{"formula": "CdC2N4H8S2Br2", "sg": "Pnma, orthorhombic", "case": "(100) slab", "xc": "r2SCAN+rVV10", "E_surf [J m-2]": 0.14}